DFT results

Task: estimate the PBE0@PBE result for SnHfSi₂O₈ (No. 3) (ε_biax = -1% in the (010) plane).
Answer: calculated smallest direct gap 5.915 eV

Task: estimate the DFT (PBE) result for ZnCu₂Ni (No. 123).
Answer: density of states within about 0.2 eV of the Fermi level 0.278 states/eV per atom and mean Fermi velocity 6.363 10⁵ m/s

Task: estimate the DFT (PBEsol) result for Ga₂InY₃N₆ (No. 156).
Answer: formation energy -0.86 eV per atom

Task: estimate the PET-OMat-S+D3(BJ) (machine-learned potential) result for Zn₄SSeTe₂ (No. 111).
Answer: formation energy -0.54 eV per atom

In the lab, SiSe2 (phase not stated) shows a band gap of 2.4 eV.
Task: estimate the DFT (PBEsol) result for SiSe₂ (silicon(IV) selenide) (No. 180).
Answer: calculated band gap 0.92 eV

Q: What does rev-vdW-DF2 give for MgSnO₂ (No. 99)?
A: The formation energy is -1.93 eV per atom.

Q: What does DFT (PBE) give for MoFeCa₂As₄ (No. 115) (under an applied pressure of 6 GPa)?
A: The volume is 18.8 Å³ per atom.

Task: estimate the SevenNet-0 (machine-learned potential) result for Al₂PAs (No. 156) (ε_biax = -4.5% in the (11-20) plane).
Answer: volume 21.1 Å³ per atom